First-principles data

r2SCAN+rVV10 run on one CH₄ molecule on free-standing nanoporous graphene (one C6 ring removed, 6 pore-edge C atoms replaced by O), activated complex for permeation finished: largest displacement of an atom of the sheet = 0.08 Å, deformation energy of the sheet = 0.05 eV, net spin moment = 0.00 μB